Simulation summary

VRuCoPt (Pmmm), neutral Pt on the vanadium site, 32-atom cell, chemical potentials of the pure elements; HSE06 (remark: doubtful: it includes the strain energy of another functional's geometry); formation energy E_f 2.45 eV
Rb2TeN2 (C2/c), neutral Te vacancy defect, 30-atom cell, chemical potentials of the pure elements; PET-OMat-S (machine-learned potential); formation energy E_f 2.55 eV
NiBi2PtO6 (R3), neutral H interstitial, 30-atom cell, chemical potentials of the pure elements; HSE06; formation energy E_f 0.59 eV
Sr3Bi2S4Te2 (R-3m), neutral Bi on the Te site, 33-atom cell, chemical potentials of the pure elements; rVV10; formation energy E_f 1.25 eV
GdBiO3 (Cm), neutral O vacancy (site 4 of 4), 30-atom cell, from the pure elements; r2SCAN; formation energy E_f 4.19 eV
Sr2CaAl9 (R-3m), neutral Al vacancy defect (site 1 of 3), 48-atom cell, chemical potentials of the pure elements; BLYP (remark: doubtful: it includes the strain energy of another functional's geometry); formation energy E_f 0.67 eV
CaSn2S5 (Pmmn), neutral Ca vacancy defect, 32-atom cell, chemical potentials of the pure elements; PBEsol+D3(BJ) (remark: doubtful: it includes the strain energy of another functional's geometry); formation energy E_f 6.96 eV
TaW3S5Se3 (Cm), neutral S vacancy defect (site 5 of 5), 24-atom cell, chemical potentials of the pure elements; r2SCAN+D3(BJ); formation energy E_f 3.77 eV
Pb4Sn3S5Se2 (Cm), neutral Pb on the Sn site (site 1 of 3), 42-atom cell, chemical potentials of the pure elements; r2SCAN-L (remark: doubtful: it includes the strain energy of another functional's geometry); formation energy E_f -0.54 eV
Rb2PdF5 (P4/mmm), neutral F vacancy defect (6-fold site), 32-atom cell, chemical potentials of the pure elements; r2SCAN; formation energy E_f 2.69 eV
Ca2Zn3Ga4Sn (P-4m2), neutral Ga vacancy defect (site 2 of 3), 30-atom cell, chemical potentials of the pure elements; PET-OMat-S (machine-learned potential); formation energy E_f 0.95 eV
In4Se3S (P-3m1), neutral S vacancy, 48-atom cell, from the pure elements; HSE06+D3(BJ) (remark: doubtful: it includes the strain energy of another functional's geometry); formation energy E_f 3.20 eV
Hf3Ta2Ga3 (P-31m), neutral Hf vacancy defect, 48-atom cell, chemical potentials of the pure elements; HSE06 (remark: doubtful: it includes the strain energy of another functional's geometry); formation energy E_f 4.65 eV
WRu5Si4 (P4/mmm), neutral Si on the Ru site (14-fold site), 40-atom cell, chemical potentials of the pure elements; PBEsol; formation energy E_f 3.56 eV
SrCa2Al (P4/mmm), neutral Sr-on-Ca antisite, 32-atom cell, from the pure elements; BEEF-vdW (remark: doubtful: it includes the strain energy of another functional's geometry); formation energy E_f 0.04 eV
Rh3Sn7 (Im-3m), neutral Rh vacancy defect, supercell of 40 atoms, under tin-rich conditions; r2SCAN; formation energy E_f 1.40 eV
Y6BS5 (C2/m), neutral S interstitial, 36-atom cell, chemical potentials of the pure elements; SevenNet-0 (machine-learned potential); formation energy E_f 0.47 eV
InAl3B2P6 (P1), neutral Al vacancy defect (site 2 of 3), 24-atom cell, chemical potentials of the pure elements; HSE06 (remark: doubtful: it includes the strain energy of another functional's geometry); formation energy E_f 3.39 eV
MgCu2 (P63/mmc), neutral Mg vacancy, 36-atom cell, Cu-rich; r2SCAN+rVV10 (remark: doubtful); formation energy E_f 1.60 eV
Ta3Mo2 (I4/mmm), neutral Mo vacancy defect, supercell of 25 atoms, under molybdenum-rich conditions; PBEsol; formation energy E_f 3.34 eV
Co9B2Si4 (I-42m), neutral Si vacancy, 30-atom cell, from the pure elements; HSE06 (remark: doubtful: it includes the strain energy of another functional's geometry); formation energy E_f 1.92 eV
Ta2NbNi3Al6 (Cm), neutral Al vacancy defect (site 4 of 6), 36-atom cell, chemical potentials of the pure elements; LAK (remark: doubtful: it includes the strain energy of another functional's geometry); formation energy E_f 2.46 eV
Sc4Pd2CuGa (R-3m), neutral Pd on the Sc site (8-fold site), 32-atom cell, chemical potentials of the pure elements; PET-OMAD-S (machine-learned potential); formation energy E_f 0.37 eV
johachidolite (CaAlB3O7), neutral Al on the B site (site 2 of 2), 48-atom cell, chemical potentials of the pure elements; LDA (remark: doubtful: it includes the strain energy of another functional's geometry); formation energy E_f 0.17 eV
CsCuSe4 (P212121), neutral Ar interstitial, 48-atom cell, from the pure elements; HSE06 (remark: doubtful: it includes the strain energy of another functional's geometry); formation energy E_f 1.31 eV
Pb5S2Se2Te (Cm), neutral S on the Se site (site 2 of 2), 30-atom cell, chemical potentials of the pure elements; r2SCAN; formation energy E_f 0.04 eV
Ga3AlAsSb3 (P1), neutral Ga vacancy (site 1 of 3), 32-atom cell, from the pure elements; BEEF-vdW (remark: doubtful: it includes the strain energy of another functional's geometry); formation energy E_f 1.92 eV
EuHg (Pm-3m), neutral Hg-on-Eu antisite, 32-atom cell, Hg-rich; r2SCAN; formation energy E_f -0.29 eV
Sr2InTaO6 (C2/m), neutral Li interstitial, 30-atom cell, from the pure elements; PBEsol; formation energy E_f 2.17 eV
Y2SiMoO8 (C2), neutral Mo interstitial, 24-atom cell, chemical potentials of the pure elements; r2SCAN (remark: doubtful); formation energy E_f 3.14 eV
Ba3In3Ga2 (P63/mmc), neutral In on the Ga site, 32-atom cell, chemical potentials of the pure elements; r2SCAN; formation energy E_f -0.15 eV
KNa2NiO2 (I4/mmm), neutral K vacancy defect, 30-atom cell, chemical potentials of the pure elements; r2SCAN (remark: doubtful: the cells may be in different spin or electronic states, so their differences needn't come from the stated change); formation energy E_f -0.05 eV